Simulation summary

an anatase cell of 16 TiO₂ units in which lutetium replaces 2 of the titanium atoms and 1 oxygen atom is missing (lowest-energy config. found, stress σ = 0) was studied in HSE06 on r²SCAN+rVV10 geometries (remark: the same calculation in r2SCAN+rVV10 missed its lab check; the rutile cell can't hold a distortion that may lower it; these methods wrongly put other TiO2 phases below rutile), where its total energy with respect to the rutile phase equals -74.7 meV per formula unit.
Within r²SCAN+rVV10//rev-vdW-DF2, Co(CO)₃ adsorbed on O-precovered (2.7 nm⁻²) Si-terminated CoSi₂(111) (1.12 nm² surface supercell) (remark: the same calculation in rev-vdW-DF2 missed its lab check on clean surfaces; the surface itself rearranges) is found to have a formation energy ΔEf with respect to solid cobalt and gaseous CH₄, H₂O and H₂ of 5.07 eV.
Within r²SCAN, YMo6Se8 (space group R-3) (r2SCAN structure) is found to have an average Fermi velocity of 1.59 ×10⁵ m/s.
Within HSE06 on r²SCAN geometries, a primary O recoil in HfO₂ (baddeleyite structure, monoclinic angle β = 99°, a < b < c, 0 K, cell size 192 atoms, knock-on atom 4-coordinated by hafnium, initial kinetic energy 20.6 eV, directed about 3° from [001] and 50° from one of its outward bond vectors, recoil axis offset 0.2 Å from the oxygen atom 2.6 Å ahead, single simulation) (remark: not checked against measurements) is found to have a total formation energy of the relaxed residual defects of 5.53 eV.